DFT results

PET-OMat-S (machine-learned potential) predicts that Ag2BiAlSe4 in C2/m has a bulk modulus of 57 GPa. EAM (force field) gives FeCoPt4 in P2_1/m a bulk modulus of 260 GPa. MACE-MPA-0 (machine-learned potential) gives ScBi2Sb in Cmc2_1 (remark: doubtful: it relaxed to a cell whose proportions differ from the given one's by over 8%) a bulk modulus of 45 GPa. HSE06 gives chalcopyrite BeGeN2 a bulk modulus of 213 GPa.